At the PBE+D3 level, beta-quartz germanium(IV) oxide [P6_222, no. 180] shows a formation energy from the elements of -1.43 eV atom⁻¹. Experiment gives GeO2 (phase not stated) a formation enthalpy of -131.7 kcal/mol (298 K).